Computed values

HISS run on Si5C3 in P3m1 finished: density of states N(E) averaged over approximately EF ± 0.4 eV = 0.145 states/eV per atom